First-principles data

[LAK on r2SCAN geometries] amorphous Ga-Zn oxide (Ga:Zn = 1:1), Ga atom (bonded to 5 O; to 4 O without the defect; 3.43 Å from the defect) at interstitial H (charge -1; as H on metal; nearest metals Ga at 1.6 Å, Ga at 2.5 Å, Zn at 2.7 Å, Ga at 2.8 Å and Zn at 3.0 Å) (remark: such values missed their lab check; a learned potential made the glass; usually not the lowest form at this charge; includes a lasting rearrangement of the glass): NQCC C_Q for Ga-71 = -21.5 MHz
[r2SCAN meta-GGA] amorphous Ga2O3 (a-Ga2O3), Ga atom (bonded to 4 O; 3.65 Å from the defect) at an O vacancy holding one H (charge +1; as H on metal; the missing O was bonded to 3 Ga; nearest metals Ga at 1.8 Å, Ga at 2.2 Å, Ga at 2.3 Å, Ga at 3.1 Å and Ga at 3.6 Å) (remark: such values missed their lab check; a learned potential made the glass; the sign means little, as η is near 1): NQCC C_Q for Ga-71 = 16.0 MHz, quadrupolar asymmetry parameter ηQ = 0.98
[LAK on r2SCAN geometries] amorphous GaZnO_x (Ga/Zn = 5/1), Ga atom (bonded to 4 O; 3.19 Å from the defect) at an O vacancy (charge +2; the missing O was bonded to 3 Ga; nearest metals Ga at 1.8 Å, Ga at 1.9 Å, Ga at 2.6 Å, Ga at 3.2 Å and Ga at 3.3 Å) (remark: such values missed their lab check; a learned potential made the glass; includes a lasting rearrangement of the glass): NQCC C_Q for Ga-71 = 14.6 MHz
[HSE06 on r2SCAN geometries] amorphous InGaO_x (In/Ga = 1/2), Ga atom (bonded to 5 O; 3.82 Å from the defect) at interstitial H (charge +1; as a hydroxyl; nearest metals Ga at 2.5 Å, Ga at 2.7 Å, Ga at 2.7 Å, In at 2.7 Å and Ga at 3.3 Å) (remark: such values missed their lab check; a learned potential made the glass): NQCC C_Q for Ga-71 = -18.3 MHz
[r2SCAN meta-GGA] In-Ga-Zn oxide (amorphous, 2:3:1 metal atomic ratio), Ga atom (bonded to 4 O; 3.41 Å from the defect) at interstitial H (charge -1; as H on metal; nearest metals In at 1.9 Å, In at 1.9 Å, In at 2.8 Å, Ga at 3.0 Å and Ga at 3.1 Å) (remark: such values missed their lab check; a learned potential made the glass; usually not the lowest form at this charge; includes a lasting rearrangement of the glass): NQCC C_Q for Ga-71 = -18.2 MHz, quadrupolar asymmetry parameter ηQ = 0.77
[LAK on r2SCAN geometries] amorphous In-Ga-Zn oxide (In:Ga:Zn = 1:4:1), Ga atom (bonded to 4 O at 1.83 to 1.91 Å) (the 2nd highest in coupling of 3 such), defect-free, quenched sample 8 (remark: such values missed their lab check; a learned potential made the glass): NQCC C_Q for Ga-71 = 10.7 MHz
[r2SCAN with semicore states] amorphous GaZnO_x (Ga/Zn = 2/1), Ga atom (bonded to 4 O at 1.83 to 1.90 Å) (the 3rd highest in coupling of 3 such), defect-free, quenched sample 6 (remark: such values missed their lab check; a learned potential made the glass): NQCC C_Q for Ga-71 = -18.1 MHz
[LAK on r2SCAN geometries] amorphous InGaO_x (In/Ga = 1/5), Ga atom (bonded to 5 O at 1.81 to 2.27 Å), defect-free, quenched sample 5 (remark: such values missed their lab check; a learned potential made the glass): NQCC C_Q for Ga-71 = 23.9 MHz